{"compound": "pristine W(110) compared with an amorphous Si3N4 surface carrying 4.3 NH2 and 4.3 NH groups per nm²", "system": "initial uptake of Mo(CO)6 after the inhibitor benzaldehyde (100 Pa; a full layer wherever it stays), precursor partial pressure 10 Pa", "method": "transition-state theory on optB88-vdW//r2SCAN+rVV10 (no better than guessing on published processes)", "remark": "r2SCAN+rVV10 missed its lab check on sticking probabilities; first steps on ideal surfaces, not a film's selectivity; one patch of a glass that a learned potential made; the slab has a lower form; this approach missed its lab check on selectivity; uptake on W(110) is rough", "log10 uptake rate on W(110) minus log10 uptake rate on Si3N4 at 150 °C": 2.0, "log10 uptake rate on W(110) minus log10 uptake rate on Si3N4 at 250 °C": 1.2, "log10 uptake rate on W(110) minus log10 uptake rate on Si3N4 at 350 °C": 0.4}